Q: What does r2SCAN+U+rVV10 give for Pt3NiO6 [No. 65]?
A: The density is 11.11 g/cm³ and the energy above competing phases is -19 meV/atom.